Calculated properties

We ran LDA on the (001) facet of C11b CuZr2 (22.1 Å slab) and found that its work function is 4.2 eV.